Calculated properties

| Crystal | Symmetry | System | Theory | Mean distance from Sr to its 7 nearest neighbours [Å] |
|---|---|---|---|---|
| BaSrCuO3 | Pmmn | 2 + 2 superlattice | DFT (r2SCAN) | 2.607 |